First-principles data

Task: estimate the DFT (r2SCAN) result for La$_{3}$Cu$_{2}$ (space group I4/mmm, tetragonal).
Answer: La–Cu nearest-neighbor distance 3.12 Å

Task: estimate the DFT (r2SCAN) result for KH$_{3}$Se$_{2}$O$_{8}$ (space group P2$_{1}$/c, monoclinic).
Answer: H–O nearest-neighbor distance 1.00 Å, Se–O nearest-neighbor distance 1.60 Å and K–O nearest-neighbor distance 2.78 Å

Task: estimate the DFT (r2SCAN) result for Cr$_{3}$MnGa$_{2}$ (space group P4mm, tetragonal).
Answer: shortest Cr–Cr bond length 2.57 Å, Cr–Mn nearest-neighbor distance 2.60 Å, Cr–Ga nearest-neighbor distance 2.64 Å and Mn–Ga nearest-neighbor distance 2.64 Å

Task: estimate the DFT (r2SCAN) result for TiVAl (space group P6$_{3}$/mmc, hexagonal).
Answer: V–Al nearest-neighbor distance 2.58 Å and shortest Ti–Ti bond length 2.71 Å

Task: estimate the r²SCAN+U result for Sr3LuCrO6 (space group R-3c).
Answer: Cr–O nearest-neighbor distance 2.02 Å, Lu–O nearest-neighbor distance 2.22 Å and Sr–O nearest-neighbor distance 2.52 Å

Q: What does r²SCAN+U give for Li$_{2}$CeNpF$_{8}$ (space group I$\bar{4}$, tetragonal)?
A: The Li–F nearest-neighbor distance is 1.89 Å, the Ce–F nearest-neighbor distance is 2.38 Å and the Np–F nearest-neighbor distance is 2.38 Å.

Task: estimate the DFT (r2SCAN) result for YbIr (space group Pm-3m).
Answer: Yb–Ir nearest-neighbor distance 2.91 Å

Q: What does DFT (r2SCAN) give for LiCeOS (space group P4/nmm, tetragonal)?
A: The Ce–O nearest-neighbor distance is 2.34 Å and the Li–S nearest-neighbor distance is 2.44 Å.

Task: estimate the r²SCAN+U result for Fe2ScO2(BO3) (space group Pbam).
Answer: B–O nearest-neighbor distance 1.38 Å, Fe–O nearest-neighbor distance 1.97 Å and Sc–O nearest-neighbor distance 2.08 Å

Task: estimate the DFT (r2SCAN) result for TiCoPdSn (space group I-4m2).
Answer: Co–Sn nearest-neighbor distance 2.73 Å, Ti–Co nearest-neighbor distance 2.73 Å and Ti–Pd nearest-neighbor distance 2.73 Å

Q: What does DFT (r2SCAN) give for SrCaCu2F8 (space group I-4)?
A: The Cu–F nearest-neighbor distance is 1.89 Å, the Ca–F nearest-neighbor distance is 2.31 Å and the Sr–F nearest-neighbor distance is 2.43 Å.

Q: What does r²SCAN+rVV10 give for TlSnPS$_{4}$ (space group Pna2$_{1}$, orthorhombic)?
A: The P–S nearest-neighbor distance is 2.03 Å, the Sn–S nearest-neighbor distance is 2.69 Å and the Tl–S nearest-neighbor distance is 3.10 Å.

Q: What does DFT (r2SCAN) give for Mg$_{2}$Co$_{2}$In (space group Immm, orthorhombic)?
A: The shortest Co–Co bond length is 2.33 Å, the Co–In nearest-neighbor distance is 2.57 Å and the Mg–Co nearest-neighbor distance is 2.73 Å.

Q: What does r²SCAN+rVV10 give for Tl$_{2}$CuSnCl$_{6}$ (space group Fm$\bar{3}$m, cubic)?
A: The Cu–Cl nearest-neighbor distance is 2.42 Å, the Sn–Cl nearest-neighbor distance is 2.62 Å and the Tl–Cl nearest-neighbor distance is 3.56 Å.

Task: estimate the r²SCAN+rVV10 result for Rb$_{3}$CuMg$_{2}$Cl$_{9}$ (space group C2/m, monoclinic).
Answer: Cu–Cl nearest-neighbor distance 2.27 Å, Mg–Cl nearest-neighbor distance 2.45 Å and Rb–Cl nearest-neighbor distance 3.38 Å

Q: What does DFT (r2SCAN) give for PdCu$_{4}$ (space group P4$_{2}$/m, tetragonal)?
A: The shortest Cu–Cu bond length is 2.52 Å and the Pd–Cu nearest-neighbor distance is 2.55 Å.